{"compound": "freestanding (001)-oriented HfO2 thin film 6 cation layers thick, cut from the ferroelectric orthorhombic Pca2_1 phase", "system": "c-axis polarization, 1×2 cell (52 Å²) containing 1 O vacancy and 2 Lu in place of Hf, the dopants in the outermost cation plane on the P− side, with 2 OH⁻ adsorbed on P+ and 2 H⁺ on P−", "method": "r2SCAN+rVV10", "remark": "not checked against measurements", "⟨ECoN⟩ of Lu": 4.85, "mean Lu bond distance [Å]": 2.131, "mean QTAIM charge of Lu [e]": 2.08, "d_min(Lu–Lu) [Å]": 3.69, "closest Lu-to-O-vacancy distance [Å]": 2.23, "average change in bond vectors far from the dopants [Å]": 0.01}